Simulation summary

According to DFT (r2SCAN), tetragonal HfTiZn (space group P4/nmm, #129) has a Fermi-level density of states g(E$_F$) in the presence of SOC of 0.88 per eV per atom and a cohesive energy per atom with spin-orbit coupling (SOC) of 4.23 eV/atom. At the r²SCAN+rVV10 level, rhombohedral AuBiSn$_2$ (space group R3m, #160) shows a Fermi-level density of states g(E$_F$) in the presence of SOC of 0.50 per eV per atom. According to DFT (r2SCAN), Ni6PtGa (space group P-6m2) has a Fermi-level density of states g(E$_F$) in the presence of SOC of 1.18 per eV per atom. At the DFT (r2SCAN) level, Sc2Ir12Si7 (space group P-6) shows a Fermi-level density of states g(E$_F$) in the presence of SOC of 0.26 per eV per atom and a cohesive energy per atom with spin-orbit coupling (SOC) of 6.41 eV/atom. At the r²SCAN+rVV10 level, orthorhombic CsGaPt (space group Cmme, #67) shows a Fermi-level density of states g(E$_F$) in the presence of SOC of 0.41 per eV per atom. According to DFT (r2SCAN), orthorhombic B$_2$CrHf (space group Amm2, #38) has a Fermi-level density of states g(E$_F$) in the presence of SOC of 0.07 per eV per atom and a cohesive energy per atom with spin-orbit coupling (SOC) of 6.05 eV/atom. According to DFT (r2SCAN), Mg2Au9 (space group C2/m) has a Fermi-level density of states g(E$_F$) in the presence of SOC of 0.26 per eV per atom. At the DFT (r2SCAN) level, orthorhombic CuFeSn$_4$Sr$_2$ (space group Amm2, #38) shows a Fermi-level density of states g(E$_F$) in the presence of SOC of 0.41 per eV per atom. At the r²SCAN+rVV10 level, CuNiFeTe3 (space group P21/m) shows a Fermi-level density of states g(E$_F$) in the presence of SOC of 0.49 per eV per atom. At the DFT (r2SCAN) level, hexagonal In$_3$IrSc$_3$Si$_2$ (space group P-62m, #189) shows a Fermi-level density of states g(E$_F$) in the presence of SOC of 0.27 per eV per atom. According to DFT (r2SCAN), hexagonal Al$_3$IrSr$_2$ (space group P6$_3$/mmc, #194) has a Fermi-level density of states g(E$_F$) in the presence of SOC of 0.48 per eV per atom. At the DFT (r2SCAN) level, tetragonal CuHfPd$_2$ (space group P4/mmm, #123) shows a Fermi-level density of states g(E$_F$) in the presence of SOC of 0.28 per eV per atom. At the DFT (r2SCAN) level, tetragonal Au$_2$Lu (space group I4/mmm, #139) shows a Fermi-level density of states g(E$_F$) in the presence of SOC of 0.32 per eV per atom. At the DFT (r2SCAN) level, K2Ga2Sn (space group I4/mmm) shows a Fermi-level density of states g(E$_F$) in the presence of SOC of 0.20 per eV per atom. According to DFT (r2SCAN), Sr3Ga2Sn3 (space group Cmcm) has a Fermi-level density of states g(E$_F$) in the presence of SOC of 0.27 per eV per atom. At the r²SCAN+rVV10 level, monoclinic Bi$_5$SbSc$_6$ (space group C2/m, #12) shows a Fermi-level density of states g(E$_F$) in the presence of SOC of 0.18 per eV per atom. At the DFT (r2SCAN) level, orthorhombic Ir$_6$RuW$_5$ (space group Immm, #71) shows a Fermi-level density of states g(E$_F$) in the presence of SOC of 0.49 per eV per atom and a cohesive energy per atom with spin-orbit coupling (SOC) of 7.13 eV/atom. According to r²SCAN+rVV10, cubic Ba$_2$HfScSe$_6$ (space group Fm-3m, #225) has a Fermi-level density of states g(E$_F$) in the presence of SOC of 0.38 per eV per atom. At the DFT (r2SCAN) level, orthorhombic CaGaMgPt (space group Amm2, #38) shows a Fermi-level density of states g(E$_F$) in the presence of SOC of 0.38 per eV per atom. At the DFT (r2SCAN) level, tetragonal Al$_4$GePt$_3$Sr$_2$ (space group P-4m2, #115) shows a Fermi-level density of states g(E$_F$) in the presence of SOC of 0.43 per eV per atom. According to DFT (r2SCAN), orthorhombic AuCaLaPd (space group Amm2, #38) has a Fermi-level density of states g(E$_F$) in the presence of SOC of 0.60 per eV per atom. At the DFT (r2SCAN) level, tetragonal Au$_2$CaMg$_4$ (space group P4$_2$/mnm, #136) shows a Fermi-level density of states g(E$_F$) in the presence of SOC of 0.39 per eV per atom. At the DFT (r2SCAN) level, tetragonal InNbTa$_2$ (space group P4/mmm, #123) shows a Fermi-level density of states g(E$_F$) in the presence of SOC of 0.49 per eV per atom. According to DFT (r2SCAN), tetragonal HgPd$_6$V (space group P4/mmm, #123) has a Fermi-level density of states g(E$_F$) in the presence of SOC of 0.62 per eV per atom. According to r²SCAN+rVV10, monoclinic BiTeTl$_3$ (space group P2$_1$/m, #11) has a Fermi-level density of states g(E$_F$) in the presence of SOC of 0.11 per eV per atom. At the r²SCAN+rVV10 level, orthorhombic Ba$_2$NiSb$_2$ (space group Ibam, #72) shows a Fermi-level density of states g(E$_F$) in the presence of SOC of 0.84 per eV per atom. According to DFT (r2SCAN), tetragonal Au$_4$BaGa$_4$ (space group P4$_2$/nmc, #137) has a Fermi-level density of states g(E$_F$) in the presence of SOC of 0.40 per eV per atom. At the DFT (r2SCAN) level, monoclinic MgRuTh$_2$Tl (space group P2$_1$/m, #11) shows a Fermi-level density of states g(E$_F$) in the presence of SOC of 0.58 per eV per atom. At the r²SCAN+U level, tetragonal BiCrIrO$_6$ (space group P4$_2$nm, #102) shows a Fermi-level density of states g(E$_F$) in the presence of SOC of 0.09 per eV per atom. According to DFT (r2SCAN), monoclinic NPt$_2$Sr$_6$ (space group P2$_1$/c, #14) has a Fermi-level density of states g(E$_F$) in the presence of SOC of 0.47 per eV per atom. At the r²SCAN+rVV10 level, Ba3Pa2PuAs6 (space group C2/m) shows a Fermi-level density of states g(E$_F$) in the presence of SOC of 0.78 per eV per atom. At the DFT (r2SCAN) level, orthorhombic HgMg$_2$Pd$_3$ (space group Cmmm, #65) shows a Fermi-level density of states g(E$_F$) in the presence of SOC of 0.24 per eV per atom.